Within DFT (PBEsol), Hg$_{2}$MgSeTe$_{2}$ (Immm, #71) is found to have a density of 8.235 g/cm³, a mean distance to the nearest neighbour of 2.870 Å, a lattice constant a of 4.200 Å, a lattice constant b of 5.743 Å, a lattice constant c of 12.70 Å and a mean distance from the Hg site to its 6 nearest neighbours of 2.964 Å.
HZO (Pmmn, #59) was studied in DFT (PBEsol), where its formation energy equals -3.59 eV per atom.
Sr2MnZnO2SeS (P3m1) was studied in DFT (PBEsol), where its largest spin moment on one atom equals 4.198 μB.
HfMnPd (I4mm, #107) was studied in r2SCAN meta-GGA, where its transverse speed of sound in a polycrystal equals 2.280 km/s and its elastic Debye temperature equals 295.4 K.